Computed values

Q: What does r2SCAN+SOC give for AgAuCdS4Si (I-4, No. 82)?
A: The mean atomic volume is 22 Å^3/atom.

Q: What does DFT (LDA) give for S3Si2Te (Cm, No. 8)?
A: The mean atomic volume is 26 Å^3/atom.

Q: What does DFT-r2SCAN give for AgAl2Co4Cu (Cmmm, No. 65) (+3% biaxial strain in the (001) plane)?
A: The mean atomic volume is 13 Å^3/atom.

Q: What does LDA+SOC give for In4Sb3Bi (P-43m) (+3% biaxial strain in the (001) plane)?
A: The mean atomic volume is 35 Å^3/atom.

Task: estimate the DFT-HSE06 result for LiNaO4Te (I-4, No. 82) (+2.4% uniaxial strain along [110]).
Answer: mean atomic volume 17 Å^3/atom

Task: estimate the DFT-r2SCAN result for C3Sc2Zr4 (C2/m, No. 12).
Answer: mean atomic volume 17 Å^3/atom

Task: estimate the DFT-PBEsol result for Al4GaN5 (R3m, No. 160) (at 2 GPa).
Answer: mean atomic volume 11 Å^3/atom

Q: What does DFT-PBEsol give for B2NiY (Amm2, No. 38)?
A: The mean atomic volume is 13 Å^3/atom.